Simulation summary

1. PbAs2S4 in Pnma, at 6 GPa: DFT-LDA calculated band gap 0.46 eV